Computed values

We ran r2SCAN on CsNaPbO3 (cesium sodium lead oxide) (space group #63) and found that its electron mass (along c) is 0.34 m_e, its electron mass (along a) is 0.46 m_e and its electron mass (along b) is 0.51 m_e.
We ran r²SCAN+rVV10 on KBSe3 (space group Cc) and found that its electron mass (at 12° from the normal to the ab plane) is 0.94 m_e, its electron mass (at 12° from a) is 2.0 m_e and its electron mass (along b) is 4.9 m_e.
When Li2CaP2O7 (space group #155) is calculated with r2SCAN, the electron mass (in the ab plane) is 0.62 m_e and the electron mass (along c) is 0.63 m_e.
When suzukiite (BaVSi2O7) is calculated with r²SCAN+U, the electron mass (along c) is 15 m_e and the electron mass (along a) is 15 m_e.
We ran r²SCAN+U on Ca4Ni3CoSi8O24 (space group #3) and found that its electron mass (along a) is 49 m_e.
When ordered LaSe1.75S0.25 (space group #1) is calculated with r²SCAN+rVV10, the electron mass (along c) is 0.60 m_e and the electron mass (across that direction) is 0.36 m_e.
We ran r²SCAN+rVV10 on Na2SmYTe4 (space group P2/m) and found that its electron mass (along b) is 0.41 m_e, its electron mass (along a) is 0.43 m_e and its electron mass (normal to the ab plane) is 0.63 m_e.
We ran r²SCAN+rVV10 on K2PmYS4 (potassium promethium yttrium sulfide) (space group #10) and found that its electron mass (along b) is 0.52 m_e, its electron mass (along a) is 0.56 m_e and its electron mass (normal to the ab plane) is 0.76 m_e.